First-principles data

With PBE, we obtain for GeTiO3 (space group Pm-3m, no. 221) a ΔHf of -1.96 eV atom⁻¹.
With SevenNet-0 (machine-learned potential), we obtain for MgZn2O3 (space group C222) a ΔHf of -1.86 eV atom⁻¹.
With PET-OMat-S (machine-learned potential), we obtain for GeC (space group Cm) a ΔHf of 0.69 eV atom⁻¹.
With rVV10+SOC, we obtain for WMo3S8 (space group P-6m2) (remark: doubtful: it includes the strain energy of another functional's geometry) a ΔHf of -0.94 eV atom⁻¹.
With SevenNet-0+D3(BJ) (machine-learned potential), we obtain for Pb3ZrTi2O9 (space group Cmmm) a ΔHf of -2.41 eV atom⁻¹.
With PBE, we obtain for HfWO5 (space group Amm2) a ΔHf of -2.68 eV atom⁻¹.
Calculations on Mg2CrCo5B2 (space group P4/mbm) with PBE yield a ΔHf of -0.16 eV atom⁻¹.
With PBE, we obtain for PbAg4Sb2 (space group R-3m, no. 166) a ΔHf of 0.03 eV atom⁻¹.
Calculations on YIn4N5 (space group R-3m, no. 166) with PBE (remark: doubtful: it includes the strain energy of another functional's geometry) yield a ΔHf of -0.09 eV atom⁻¹.
With PBE, we obtain for TiNb3Ir8 (space group P-4m2) a ΔHf of -0.27 eV atom⁻¹.
Calculations on Mg2FeCuSb2 (space group Pnma, no. 62) with PBE yield a ΔHf of -0.11 eV atom⁻¹.
Calculations on Hf9Ru4Ni (space group P6_3/mmc, no. 194) with PBE yield a ΔHf of -0.41 eV atom⁻¹.
Calculations on TiWC2 (space group Pmm2, no. 25) with LAK yield a ΔHf of -0.07 eV atom⁻¹.
Calculations on PbFe2HfO6 (space group R32, no. 155) with revTPSS (remark: doubtful: it includes the strain energy of another functional's geometry) yield a ΔHf of -1.67 eV atom⁻¹.
With PBEsol, we obtain for LaLuAl2O6 (space group R32, no. 155) a ΔHf of -3.39 eV atom⁻¹.
With PET-OMAD-S (machine-learned potential), we obtain for Na3PS2Se2 (space group Fmm2, no. 42) a ΔHf of -0.82 eV atom⁻¹.
With PBE, we obtain for Lu2In3Al3 (space group Pmm2, no. 25) a ΔHf of -0.32 eV atom⁻¹.
With PBE, we obtain for HfZrPt3Ni3 (space group P6_3/mmc, no. 194) a ΔHf of -0.79 eV atom⁻¹.
With PBE, we obtain for HfNbC2 (space group Imma) a ΔHf of -0.83 eV atom⁻¹.
With PBE, we obtain for ScCuO2 (space group P3m1, no. 156) a ΔHf of -2.21 eV atom⁻¹.
With PBE, we obtain for Ba2ZrPbO6 (space group P4/mmm, no. 123) a ΔHf of -2.51 eV atom⁻¹.
Calculations on KNaAl2Te4 (space group I422, no. 97) with PET-OMAD-S (machine-learned potential) yield a ΔHf of -0.70 eV atom⁻¹.
With PBE, we obtain for PbMgSeTe (space group P3m1, no. 156) a ΔHf of -0.65 eV atom⁻¹.
Calculations on Sn2ZrTiO6 (space group Pmm2, no. 25) with MACE-MPA-0 (machine-learned potential) (remark: doubtful: it relaxed to a cell whose proportions differ from the given one's by over 8%) yield a ΔHf of -2.49 eV atom⁻¹.